Task: estimate the HSE result for lanthanum-site manganese (Mn_{La}) in hexagonal lanthanum oxide (charge +1, spin 3/2, about Cs symmetry, nucleus: Mn with 4 O at 1.76 to 1.83 Å, part of the defect and with the most spin) (remark: transition-metal guests' couplings missed their lab check; this charge is never the stable one; the orbital term is left out, and may be large).
Answer: ⁵⁵Mn A-tensor principal component (smallest in magnitude) -94.9 MHz, ⁵⁵Mn principal hyperfine coupling constant of intermediate magnitude -108 MHz, largest-magnitude principal value of the ⁵⁵Mn hyperfine tensor -131 MHz and core contribution to the isotropic hyperfine coupling A_iso(⁵⁵Mn) -230 MHz